Formula & Symmetry & System & Functional & Result \\
\hline
orthorhombic ordered K$_{0.5}$Na$_{0.5}$GaSb$_4$ & Pmn2$_1$ & temperature: 600, bands: hse06, carriers: electrons, doping: 19 & r2SCAN's bands fitted to HSE06's (with spin-orbit coupling) & bandgap of the input band structure (HSE06 with SOC) 0.69 eV \\
orthorhombic VSiO$_4$ & Cmcm & - & r²SCAN & largest site-resolved magnetic moment 0.78 Bohr magnetons; volume magnetization μ$_{0M}$ 0.00 T; lowest energy among non-FM spin configurations, referenced to FM -3 meV per magnetic atom \\